When Ti$_4$TaW$_{13}$ in Cm (well-separated dopants) is calculated with r2SCAN, the shortest Ta–Ta distance is 4.434 Å.

We ran PBEsol on Sr$_7$TaO$_8$ in Fmm2 (short dopant–dopant distance) and found that its shortest Ta–Ta distance is 2.848 Å.

We ran r2SCAN on TaTi$_7$N$_4$ in Imma (middle one of the dopant pairs) and found that its shortest Ta–Ta distance is 3.544 Å.

We ran r2SCAN on TaMo$_{11}$Ir$_4$ in P1 (middle one of the dopant pairs) and found that its shortest Ta–Ta distance is 3.067 Å.

When Ga$_8$TaTe$_7$ in Pm (middle one of the dopant pairs) is calculated with r2SCAN+D3(BJ), the shortest Ta–Ta distance is 3.938 Å.

When Nb$_4$TaIr$_{11}$ in Ama2 (well-separated dopants) is calculated with r2SCAN, the shortest Ta–Ta distance is 4.815 Å.

We ran r2SCAN on Sc7TaAg4Zn4 in I4/mmm (close pair) and found that its shortest Ta–Ta distance is 2.729 Å.